Formula; Space group; Theory; Nearest neighbours (Ag–Ag) [Å]; Nearest neighbours (Ag–Bi) [Å]
BiAg2; Fd-3m, #227; DFT-r2SCAN; 2.84; 3.33